{"compound": "LiMg4Cd2AlTe8", "space_group": "I-4m2", "system": "Sb on Te's site", "method": "r²SCAN+rVV10, against HSE06's band edges", "acceptor level above the VBM [eV]": 0.77, "ionization energy of the deepest defect level, measured from the nearer band edge [eV]": 0.77, "acceptor PL peak energy [eV]": 0.85, "classical energy barrier to non-radiative capture at the defect [eV]": 0.52}